crystal, system, method, remark, ZPE correction to the barrier measured from the separated reactants (free gas and empty glass) [eV], ZPVE contribution to the reaction energy ΔEr (w.r.t. the gas-phase reactant and guest-free glass) [eV]
CaMgSi2O6 in non-crystalline form, "reaction Mg-O + NH3 → Mg-NH2 + H-O of one molecule with one Mg-O bond, d(Mg–O) = 1.97 Å, bond selected for a low-lying product, attacked Mg 4-fold coordinated by O, leaving O bonded to 1 Si and 2 Mg, angles 112°, 125° to the bond", r2SCAN+rVV10, a learned potential made the glass; other bonds change too; the attacked bond doesn't fully break, 0.08, 0.10